Relaxed structures from a DFT study of atomic N adsorbed on Ir(111) precovered with 3.9 N per nm²

They can include metastable forms and reference structures, such as a clean host or a free molecule. Learned potentials proposed many of the starting structures, and made any amorphous part.

A slab (Ir96N5), relaxed in rev-vdW-DF2 with the first 64 atoms held:
101
Lattice="10.9144 0 0 -5.4572 9.4522 0 0 0 25" pbc="T T F"
Ir 1.364 0.788 6
Ir 4.093 0.788 6
Ir 6.822 0.788 6
Ir 9.55 0.788 6
Ir 0 3.151 6
Ir 2.729 3.151 6
Ir 5.457 3.151 6
Ir 8.186 3.151 6
Ir -1.364 5.514 6
Ir 1.364 5.514 6
Ir 4.093 5.514 6
Ir 6.822 5.514 6
Ir -2.729 7.877 6
Ir 0 7.877 6
Ir 2.729 7.877 6
Ir 5.457 7.877 6
Ir 0 0 8.228
Ir 2.729 0 8.228
Ir 5.457 0 8.228
Ir 8.186 0 8.228
Ir -1.364 2.363 8.228
Ir 1.364 2.363 8.228
Ir 4.093 2.363 8.228
Ir 6.822 2.363 8.228
Ir -2.729 4.726 8.228
Ir 0 4.726 8.228
Ir 2.729 4.726 8.228
Ir 5.457 4.726 8.228
Ir -4.093 7.089 8.228
Ir -1.364 7.089 8.228
Ir 1.364 7.089 8.228
Ir 4.093 7.089 8.228
Ir 0 1.575 10.456
Ir 2.729 1.575 10.456
Ir 5.457 1.575 10.456
Ir 8.186 1.575 10.456
Ir -1.364 3.938 10.456
Ir 1.364 3.938 10.456
Ir 4.093 3.938 10.456
Ir 6.822 3.938 10.456
Ir -2.729 6.301 10.456
Ir 0 6.301 10.456
Ir 2.729 6.301 10.456
Ir 5.457 6.301 10.456
Ir -4.093 8.665 10.456
Ir -1.364 8.665 10.456
Ir 1.364 8.665 10.456
Ir 4.093 8.665 10.456
Ir 1.364 0.788 12.684
Ir 4.093 0.788 12.684
Ir 6.822 0.788 12.684
Ir 9.55 0.788 12.684
Ir 0 3.151 12.684
Ir 2.729 3.151 12.684
Ir 5.457 3.151 12.684
Ir 8.186 3.151 12.684
Ir -1.364 5.514 12.684
Ir 1.364 5.514 12.684
Ir 4.093 5.514 12.684
Ir 6.822 5.514 12.684
Ir -2.729 7.877 12.684
Ir 0 7.877 12.684
Ir 2.729 7.877 12.684
Ir 5.457 7.877 12.684
Ir 0.006 4.726 14.835
Ir 6.819 7.089 14.845
Ir 5.47 0.016 14.905
Ir 8.184 0.004 14.88
Ir -1.353 2.369 14.913
Ir 1.375 2.372 14.912
Ir 4.103 2.365 14.862
Ir 6.819 2.36 14.851
Ir -2.723 4.727 14.915
Ir 2.73 4.725 14.905
Ir 5.466 4.709 14.921
Ir -1.368 7.083 14.893
Ir 1.372 7.077 14.897
Ir 4.105 7.087 14.886
Ir -2.713 9.446 14.927
Ir 5.463 9.439 14.877
Ir 0.004 1.496 17.078
Ir -1.357 3.922 17.143
Ir 6.859 3.946 17.141
Ir 1.384 3.952 17.138
Ir -2.71 6.306 17.133
Ir 5.46 6.257 17.149
Ir -1.289 8.649 17.067
Ir 5.471 1.523 17.231
Ir 2.675 1.555 17.153
Ir 8.252 1.585 17.152
Ir 4.064 4.003 17.158
Ir -0.029 6.338 17.16
Ir 2.79 6.316 17.192
Ir 1.36 8.613 17.193
Ir -4.1 8.711 17.16
Ir 4.069 8.708 17.184
N 4.001 2.416 18.278
N 6.928 2.406 18.306
N 0.006 4.739 18.27
N -4.085 7.094 18.263
N 2.753 7.882 18.385

A slab (Ir96N5), relaxed in rev-vdW-DF2 with the first 64 atoms held:
101
Lattice="10.9144 0 0 -5.4572 9.4522 0 0 0 25" pbc="T T F"
Ir 1.364 0.788 6
Ir 4.093 0.788 6
Ir 6.822 0.788 6
Ir 9.55 0.788 6
Ir 0 3.151 6
Ir 2.729 3.151 6
Ir 5.457 3.151 6
Ir 8.186 3.151 6
Ir -1.364 5.514 6
Ir 1.364 5.514 6
Ir 4.093 5.514 6
Ir 6.822 5.514 6
Ir -2.729 7.877 6
Ir 0 7.877 6
Ir 2.729 7.877 6
Ir 5.457 7.877 6
Ir 0 0 8.228
Ir 2.729 0 8.228
Ir 5.457 0 8.228
Ir 8.186 0 8.228
Ir -1.364 2.363 8.228
Ir 1.364 2.363 8.228
Ir 4.093 2.363 8.228
Ir 6.822 2.363 8.228
Ir -2.729 4.726 8.228
Ir 0 4.726 8.228
Ir 2.729 4.726 8.228
Ir 5.457 4.726 8.228
Ir -4.093 7.089 8.228
Ir -1.364 7.089 8.228
Ir 1.364 7.089 8.228
Ir 4.093 7.089 8.228
Ir 0 1.575 10.456
Ir 2.729 1.575 10.456
Ir 5.457 1.575 10.456
Ir 8.186 1.575 10.456
Ir -1.364 3.938 10.456
Ir 1.364 3.938 10.456
Ir 4.093 3.938 10.456
Ir 6.822 3.938 10.456
Ir -2.729 6.301 10.456
Ir 0 6.301 10.456
Ir 2.729 6.301 10.456
Ir 5.457 6.301 10.456
Ir -4.093 8.665 10.456
Ir -1.364 8.665 10.456
Ir 1.364 8.665 10.456
Ir 4.093 8.665 10.456
Ir 1.364 0.788 12.684
Ir 4.093 0.788 12.684
Ir 6.822 0.788 12.684
Ir 9.55 0.788 12.684
Ir 0 3.151 12.684
Ir 2.729 3.151 12.684
Ir 5.457 3.151 12.684
Ir 8.186 3.151 12.684
Ir -1.364 5.514 12.684
Ir 1.364 5.514 12.684
Ir 4.093 5.514 12.684
Ir 6.822 5.514 12.684
Ir -2.729 7.877 12.684
Ir 0 7.877 12.684
Ir 2.729 7.877 12.684
Ir 5.457 7.877 12.684
Ir 5.453 4.723 14.848
Ir 0.004 0.001 14.901
Ir 2.73 0 14.856
Ir 8.201 -0.001 14.901
Ir -1.352 2.365 14.855
Ir 1.362 2.36 14.921
Ir 4.1 2.356 14.923
Ir 6.828 2.373 14.888
Ir -2.719 4.71 14.918
Ir 0.006 4.713 14.867
Ir 2.734 4.723 14.896
Ir -4.084 7.089 14.912
Ir -1.362 7.087 14.898
Ir 1.366 7.075 14.888
Ir 4.101 7.079 14.877
Ir 0 9.447 14.886
Ir -0.012 1.526 17.138
Ir 5.513 1.529 17.062
Ir 2.732 1.621 17.147
Ir 6.832 3.915 17.129
Ir -2.707 6.298 17.055
Ir -0.011 6.34 17.148
Ir 8.139 1.573 17.151
Ir 4.059 3.918 17.159
Ir -1.385 3.957 17.238
Ir 1.437 3.952 17.166
Ir 2.734 6.322 17.171
Ir 5.504 6.318 17.156
Ir -4.138 8.635 17.153
Ir -1.296 8.641 17.151
Ir 4.114 8.618 17.188
Ir 1.368 8.675 17.201
N -2.718 9.442 18.234
N 9.541 2.253 18.303
N 5.467 4.717 18.272
N 0.099 4.787 18.303
N 2.74 7.861 18.377

A slab (Ir96N5), relaxed in rev-vdW-DF2 with the first 64 atoms held:
101
Lattice="10.9144 0 0 -5.4572 9.4522 0 0 0 25" pbc="T T F"
Ir 1.364 0.788 6
Ir 4.093 0.788 6
Ir 6.822 0.788 6
Ir 9.55 0.788 6
Ir 0 3.151 6
Ir 2.729 3.151 6
Ir 5.457 3.151 6
Ir 8.186 3.151 6
Ir -1.364 5.514 6
Ir 1.364 5.514 6
Ir 4.093 5.514 6
Ir 6.822 5.514 6
Ir -2.729 7.877 6
Ir 0 7.877 6
Ir 2.729 7.877 6
Ir 5.457 7.877 6
Ir 0 0 8.228
Ir 2.729 0 8.228
Ir 5.457 0 8.228
Ir 8.186 0 8.228
Ir -1.364 2.363 8.228
Ir 1.364 2.363 8.228
Ir 4.093 2.363 8.228
Ir 6.822 2.363 8.228
Ir -2.729 4.726 8.228
Ir 0 4.726 8.228
Ir 2.729 4.726 8.228
Ir 5.457 4.726 8.228
Ir -4.093 7.089 8.228
Ir -1.364 7.089 8.228
Ir 1.364 7.089 8.228
Ir 4.093 7.089 8.228
Ir 0 1.575 10.456
Ir 2.729 1.575 10.456
Ir 5.457 1.575 10.456
Ir 8.186 1.575 10.456
Ir -1.364 3.938 10.456
Ir 1.364 3.938 10.456
Ir 4.093 3.938 10.456
Ir 6.822 3.938 10.456
Ir -2.729 6.301 10.456
Ir 0 6.301 10.456
Ir 2.729 6.301 10.456
Ir 5.457 6.301 10.456
Ir -4.093 8.665 10.456
Ir -1.364 8.665 10.456
Ir 1.364 8.665 10.456
Ir 4.093 8.665 10.456
Ir 1.364 0.788 12.684
Ir 4.093 0.788 12.684
Ir 6.822 0.788 12.684
Ir 9.55 0.788 12.684
Ir 0 3.151 12.684
Ir 2.729 3.151 12.684
Ir 5.457 3.151 12.684
Ir 8.186 3.151 12.684
Ir -1.364 5.514 12.684
Ir 1.364 5.514 12.684
Ir 4.093 5.514 12.684
Ir 6.822 5.514 12.684
Ir -2.729 7.877 12.684
Ir 0 7.877 12.684
Ir 2.729 7.877 12.684
Ir 5.457 7.877 12.684
Ir 8.19 0 14.834
Ir 5.466 0.012 14.898
Ir 1.383 2.37 14.883
Ir 4.092 2.373 14.851
Ir 6.819 2.362 14.914
Ir 9.547 2.355 14.912
Ir 0.004 4.727 14.91
Ir 2.737 4.72 14.854
Ir 8.183 4.725 14.854
Ir -1.379 7.075 14.893
Ir 1.381 7.087 14.904
Ir 4.093 7.083 14.918
Ir 6.82 7.08 14.855
Ir -2.719 9.446 14.917
Ir 5.452 9.446 14.909
Ir 5.463 4.721 14.951
Ir 0.063 1.6 17.079
Ir 5.465 1.562 17.142
Ir 8.191 1.569 17.146
Ir -0.007 6.332 17.064
Ir 2.729 6.299 17.146
Ir 5.441 6.317 17.144
Ir -1.327 8.619 17.063
Ir 4.097 8.651 17.143
Ir 2.695 1.514 17.167
Ir -1.315 3.884 17.164
Ir 1.306 3.92 17.166
Ir 6.84 3.891 17.151
Ir 4.133 3.951 17.234
Ir -2.685 6.314 17.244
Ir 1.311 8.627 17.168
Ir -4.108 8.72 17.164
N 4.076 2.235 18.313
N 8.212 4.612 18.317
N 2.615 4.758 18.314
N 6.741 7.151 18.312
N 2.713 9.429 18.271
